DFT results

formula	symmetry	system	method	result
NiPdSi2	P21/m	(11-1) surface, no spin	r2SCAN	surface energy 1.50 J/m2
Zn2GeO4	R-3	-	the study of doping limits (r2SCAN, against HSE06's band edges)	n-type doping limit (E_CBM − E_F) -0.85 eV; Fermi-level limit for hole doping, measured upward from the top of the valence band 1.38 eV